tetragonal Pd6 Te1 V1 in P4/mmm by DFT (r2SCAN) → bulk resistivity times mean free path along the axis where the product is largest 21.0 ×10⁻¹⁶ Ω m²
monoclinic Co1 H1 Li1 O5 S1 in P2_1/c by r²SCAN+U → G-modulus 33.9 GPa, Young's modulus E 85.4 GPa, Poisson's ratio (μ) 0.26, crystallographic density Dx 3.31 g cm⁻³, K 54.5 GPa, universal anisotropy index (5G_V/GR + KV/KR − 6) 0.69
monoclinic Au1 Si1 Sr2 in P2_1/m by DFT (r2SCAN) → calculated band-gap energy 0.00 eV
rhombohedral Am1 K1 Se2 in R-3m by r²SCAN+rVV10 → density of states at the Fermi level 0.63 per eV per atom
Ca12Cu6Ga in Im-3 by DFT (r2SCAN) → imaginary dielectric function ε2 (interband only) at 3 eV 5.5, imaginary dielectric function ε2 (interband only) at 5 eV 2.7
monoclinic Co2 Hf2 Sc3 in C2/m by DFT (r2SCAN) → Hf-site Vzz 6.44 ×10²¹ V/m², EFG asymmetry parameter η at the Hf site 0.79, abs(CQ) for Hf 525 MHz, highest NQR transition frequency for Hf 105 MHz, Co-site Vzz -6.72 ×10²¹ V/m², EFG asymmetry parameter η at the Co site 0.62
tetragonal Ag1 Hf2 Pt9 in P4/mmm by DFT (r2SCAN) → density of states at the Fermi level 0.69 per eV per atom
triclinic Bi2 Cu1 F12 in P-1 by r²SCAN+U+rVV10 → absolute local spin moment on Cu including SOC 0.82 μ_B